Calculated properties

otherwise hydrogen-terminated Si(110) surface, band of the Si-H stretch of SiH bonded to Ge and two Si (one mode per cell) at the reacting site after the step Si2H6(g) → Si2H5* + H* (at two bonded surface atoms (bare Ge and bare Ge)), 1.3 nm² supercell / r2SCAN+rVV10 (remark: the product may have lower forms) / average length of the bonds undergoing the stretching vibration 1.494 angstrom / k∥ (Cartesian, interatomic, along the bond) 15.9 eV/Å²
amorphous SiO2 surface model (OH coverage = 4.1 nm⁻²), band of the Hf-N stretch of N bonded to two C and Hf (mixed with the skeletal bend at N bonded to two C and Hf; the lower in wavenumber of 2 such; one mode per cell) at the reacting site before the step O-H* + O-Hf(C5H5)(NMe2)2* → (O)2Hf(C5H5)(NMe2)* + HNMe2 (earlier: HfCp(NMe2)3 binds at O-H and loses NMe2 as HNMe2), 1.5 nm² supercell / DFT-PBEsol (remark: one small patch, and a learned potential made the glass) / average length of the bonds undergoing the stretching vibration 2.096 angstrom
β-Si3N4(0001) with 6.0 NH2/nm² and 6.0 NH/nm², band of the antisymmetric Mo-F stretch of F bonded to Mo (mixed with the torsion of NH2 bonded to Si; the lower in wavenumber of 2 such; one mode per cell) at the reacting site after the step N-MoF5* + NH3 → N-MoF4(NH2)* + HF (earlier: MoF6 binds at N-H and loses F as HF; one surface proton had also moved), 1.5 nm² supercell / r2SCAN+rVV10 (remark: the product may have lower forms) / average length of the bonds undergoing the stretching vibration 1.973 angstrom / k∥ (Cartesian, interatomic, along the bond) 10.5 eV/Å²